compound & system & method & remark & result \\
\hline
Mo(110) (clean surface) & reaction C3H9Si* + H2 → C3H10Si + H* at a full inhibitor layer of chlorotrimethylsilane (bound by SiMe3Cl → SiC3H9* + Cl*; 2.0 per nm²), supercell area 1.54 nm², p$_{gas}$ = 10 Pa & transition-state theory on optB88-vdW//r2SCAN+rVV10 & r2SCAN+rVV10 missed its lab check on layers' densities and losses; a barrierless path may exist; the products lie above the transition state; the saddle covers only an earlier part of the step & E$_{a}$(from adsorbed state, 250 °C) in the Arrhenius rate law 0.21 eV; log10 k$_{fwd}$ (k$_{fwd}$ in s⁻¹, adsorbed reactant) at 250 °C 9.3; log10 of the reactive sticking coefficient at 250 °C -3.8 \\
aqueous reaction between the OH⁻ anion and Si(OH)$_{3}$-H that breaks the Si–H bond & 3 additional explicit H₂O, etchant at 1 mol L⁻¹, associative reaction path & DLPNO-CCSD(T)/CBS//B3LYP-D4 plus ωB97M-V/SMD solvation & this method missed its lab check & relative free energy of the product complex (PC) at 25 °C, with the sum of the isolated reactants set to zero -97.9 kJ mol⁻¹ \\